DFT results

Formula	Case	Theory	Remark	Overall reaction energy, from the separated reactants to the product [eV]
4H-SiC(0001̄) that is otherwise covered with H	reaction B(CH3)3(g) → B(CH3)2* + CH3* (dissociative adsorption) at two neighbouring top atoms (bare C and bare C), 0.98 nm² cell	rev-vdW-DF2//r²SCAN+rVV10	not checked against measurements	-3.69